DFT results

* monoclinic Pd4Au2Zn3 (space group C2/m): r2SCAN meta-GGA formation energy -0.39 eV per atom
* orthorhombic ordered Mg0.75Hg0.25Se (space group Pmn21): r²SCAN+rVV10 electron mass (along a) 0.20 m_e, electron mass (along c) 0.21 m_e, electron mass (along b) 0.25 m_e
* CrRh6Ga5 (space group Cmmm): r2SCAN meta-GGA nearest neighbours (Rh–Ga) 2.57 Å, nearest neighbours (Cr–Rh) 2.63 Å
* orthorhombic Ag2Au8Al3 (space group Cmmm): r2SCAN meta-GGA resistivity times mean free path along worst axis 16.3 ×10⁻¹⁶ Ω m²
* Na2Ca2IrO6 (space group C2/m): r2SCAN meta-GGA cohesive energy with spin-orbit coupling 4.69 eV/atom
* monoclinic YMn5Al7 (space group Cm): r2SCAN meta-GGA states at the Fermi level 0.55 per eV per atom
* monoclinic KBaAsS3 (space group P21/c): r²SCAN+SOC valence spin splitting 0.00 meV, valence spin splitting coefficient α 0.00 eV Å, conduction spin splitting 0.00 meV, conduction spin splitting coefficient α 0.00 eV Å
* rhombohedral LaMg2Ag2In2 (space group R-3m): r2SCAN meta-GGA field gradient Vzz (La) 0.24 ×10²¹ V/m², field gradient's asymmetry (La) 0.00, quadrupole coupling size (La) 1.21 MHz, highest NQR line (La) 0.259 MHz, field gradient Vzz (Mg) 0.27 ×10²¹ V/m², field gradient's asymmetry (Mg) 0.00
* monoclinic BiTiWO6 (space group C2): r²SCAN+U other spins edge below the valence band top 1.16 eV, other spins edge above the conduction band bottom 0.18 eV
* orthorhombic Ba4Cu2Sc2O9 (space group Fmmm): r2SCAN meta-GGA gap slope with pressure -18.6 meV/GPa, calculated gap slope with log volume 1.92 eV, calculated least direct gap slope with log volume 2.05 eV, log moment slope with log volume 3.44, hydrostatic bulk modulus 103 GPa
* triclinic SrFeIrO5 (space group P-1): HSE06 hybrid DFT sizes of the largest moments within atomic spheres (Fe) 3.73 μB, sizes of the largest moments within atomic spheres (Ir) 0.87 μB, sizes of the largest moments within atomic spheres (O) 0.20 μB
* Hf3ZrPd2 (space group P4mm): r2SCAN meta-GGA interband ε2 (3 eV) 16, interband ε2 (5 eV) 12
* cubic Ac2TlIn (space group Fm-3m): r2SCAN meta-GGA volume 35.0 Å³ per atom
* orthorhombic K2VF5 (space group Immm): r²SCAN+U bulk over shear modulus 2.33, longitudinal sound speed 4.80 km/s, transverse sound speed 2.51 km/s, mean sound speed 2.81 km/s, Debye temperature 328 K, minimum lattice thermal conductivity 0.84 W/(m K)
* Sr3CaFe4O12 (space group P4/mmm): r²SCAN+U states at the Fermi level 0.11 per eV per atom
* tetragonal Mg2Pt5ZnSi2 (space group P4/mbm): r2SCAN meta-GGA electrons per atom (filled shells, Pt 5d) 9.1, band centre from the Fermi level (filled shells, Pt 5d) -4.31 eV, electrons per atom (filled shells, Zn 3d) 10, band centre from the Fermi level (filled shells, Zn 3d) -7.71 eV, electrons per atom (filled shells, Si 3p) 3.1, band centre from the Fermi level (filled shells, Si 3p) -5.55 eV
* orthorhombic Rb5BiO4F2 (space group Amm2): r²SCAN+rVV10 energy above hull 48 meV/atom, cohesive energy 3.55 eV/atom, density 4.45 g/cm³, formation energy with spin-orbit coupling -1.862 eV/atom
* Ta2IrGa3 (space group P63/mmc): r2SCAN meta-GGA mean interband ε2 from 800 to 2500 nm 35
* Sc6SnGe2Te3 (space group C2/m): HSE06 hybrid DFT calculated band gap with spin-orbit coupling 0.00 eV
* orthorhombic CsLuAgTe3 (space group Cmcm): r²SCAN+rVV10 interband ε2 (3 eV) 3.3, interband ε2 (5 eV) 7.0
* LiTiON (space group Pmmn): r²SCAN+SOC valence spin splitting 0.00 meV, valence spin splitting coefficient α 0.00 eV Å, conduction spin splitting 0.00 meV, conduction spin splitting coefficient α 0.00 eV Å
* Mg3TeO6 (space group R-3): GW (G0W0 from r²SCAN) calculated least direct gap 6.59 eV, quasiparticle weight at valence top 0.79, quasiparticle weight at conduction bottom 0.84, calculated band gap with spin-orbit coupling 6.35 eV, calculated least direct gap with spin-orbit coupling 6.59 eV
* trigonal FeNpI6 (space group P-31m): r²SCAN+U+rVV10 field gradient Vzz (Fe) -19.1 ×10²¹ V/m², field gradient's asymmetry (Fe) 0.00, field gradient Vzz (I) -23.1 ×10²¹ V/m², field gradient's asymmetry (I) 0.61, quadrupole coupling size (I) 384 MHz, highest NQR line (I) 108 MHz
* rhombohedral La3Au2Al7 (space group R-3m): r2SCAN meta-GGA bulk modulus 85 GPa
* tetragonal LaY(AsO4)2 (space group I-4): HSE06 hybrid DFT calculated band gap 6.12 eV
* orthorhombic ScAgInSn (space group Pmmm): r2SCAN meta-GGA states at Fermi level with spin-orbit coupling 0.32 per eV per atom
* triclinic Ce6CoBr10 (space group P-1): r²SCAN+rVV10 other spins edge below the valence band top 0.11 eV, other spins edge above the conduction band bottom 0.27 eV
* triclinic C17H14O (space group P-1): r²SCAN+rVV10 electron effective mass 11.00 electron masses
* monoclinic Cs2TlSb (space group P21/m): r²SCAN+rVV10 shifted to the HSE06 gap calculated onset above band gap 0.06 eV, onset of direct absorption at 10 per μm 1.58 eV, direct absorption at 589 nm 24 per μm, efficiency of an ideal solar cell 0.5 μm thick by direct absorption 25.0 %
* tetragonal NiPt2Zn3 (space group P4/mmm): r2SCAN meta-GGA states at the Fermi level 0.24 per eV per atom
* Mn2CoB2 (space group P4/mbm): r2SCAN meta-GGA magnetisation 1.78 T, spin polarisation at Fermi level 48 %
* tetragonal Ba2MgGa4Ge3 (space group P-4m2): r2SCAN meta-GGA width of hyperbolic range 0.05 eV, mean interband ε2 from 800 to 2500 nm 33